Simulation summary

SrNi₃Ti₄O₁₂ in Im3̄, No. 204
functional: r2SCAN+U
Bader partial charge averaged over Sr sites: 1.59 e
Bader partial charge averaged over Ni sites: 1.35 e
Bader partial charge averaged over Ti sites: 2.39 e
Bader partial charge averaged over O sites: -1.27 e

Sr₂TiSnO₆ in C2/m, No. 12
functional: r2SCAN shifted to the HSE06 gap
threshold energy for direct absorption of 1 per micrometer: 4.89 eV
theoretical blueshift of the absorption onset from the bandgap: 0.20 eV
threshold energy for direct absorption of 10 per micrometer: 5.13 eV
absorption coefficient at 589 nm from direct transitions: 0.00 per μm
ideal solar conversion efficiency of a 0.5 micron thick PV cell without phonon-assisted absorption: 0.0 %

ScCoC in P4₂/mmc, No. 131
functional: r²SCAN
total magnetic moment per atom: 0.00 Bohr magnetons per atom

Ta₃W₃B₄ in Amm2, No. 38
functional: r²SCAN
Bader partial charge averaged over Ta sites: 1.34 e
Bader partial charge averaged over W sites: 0.29 e
Bader partial charge averaged over B sites: -1.22 e

TaMo₄Se₁₀ in P1, No. 1
functional: r2SCAN+rVV10
average atomic basin volume of tantalum from Bader analysis: 13.3 Å3
average atomic basin volume of molybdenum from Bader analysis: 14.0 Å3
average atomic basin volume of selenium from Bader analysis: 24.1 Å3

SrLaAuSe3 in P21/m
functional: r2SCAN+rVV10
average atomic basin volume of strontium from Bader analysis: 19.6 Å3
average atomic basin volume of lanthanum from Bader analysis: 21.3 Å3
average atomic basin volume of gold from Bader analysis: 23.1 Å3
average atomic basin volume of selenium from Bader analysis: 33.9 Å3

RbIF₂ in R3̄m, No. 166
functional: r²SCAN
first-neighbor distance r(I–F): 2.11 Å
first-neighbor distance r(Rb–F): 2.86 Å

RaNp₂F₁₁ in Ibam, No. 72
functional: r2SCAN+U
per-atom electron population of the occupied Np(6d) states: 1.2
mean energy of the filled neptunium 6d states measured from the Fermi level: -4.74 eV
per-atom electron population of the occupied Np(5f) states: 3.4
mean energy of the filled neptunium 5f states measured from the Fermi level: -1.97 eV
per-atom electron population of the occupied F(2p) states: 5.5
mean energy of the filled fluorine 2p states measured from the Fermi level: -3.80 eV

TlCuBr₅ in C2/c, No. 15
functional: r2SCAN+rVV10
formation energy: -0.42 eV/atom

UO2I in Cmcm
functional: r2SCAN+rVV10
conduction-band mass along the layers: 14 m_e
electron density-of-states effective mass: 11 m_e
CB effective density of states at 300 K: 8.7e+20 per cm³
energy distance to the next-lowest conduction band with the same spin orientation: 0.06 eV
mh*: 2.1 m_e
in-plane hole effective mass: 1.4 m_e

Cu2SF in R-3m
functional: r²SCAN
wavelength of the dip in R(λ): 640 nm
reflectivity at the dip: 7 %

Na₂Cu₂TiTe₄ in C2/m, No. 12
functional: r2SCAN+rVV10
ωp: 0.92 eV
root-mean-square Fermi velocity: 2.53 ×10⁵ m/s
ρλ: 157 ×10⁻¹⁶ Ω m²
minimum plasma frequency: 0.54 eV
largest principal plasma frequency: 1.21 eV
ρλ along the most favorable axis: 99.4 ×10⁻¹⁶ Ω m²

CuMg₃₁O₃₂ in P4/mmm, No. 123
functional: r2SCAN+U
total magnetic moment per atom: 0.02 Bohr magnetons per atom

Rb₃Ce₂YS₆ in C2/m, No. 12
functional: r2SCAN+rVV10
electron effective mass me* at 3° from the (001) normal: 0.98 m_e
me* (3° from [100]): 1.2 m_e
electron effective mass along [010]: 1.2 m_e

Sr₃Al₃Si₂ in Cmcm, No. 63
functional: r²SCAN
Re εr at 633 nm wavelength: 6.1
ε2 at 633 nm: 14

Eu₂Ta₂O₇ in Cmcm, No. 63
functional: r²SCAN
formation energy: -3.30 eV/atom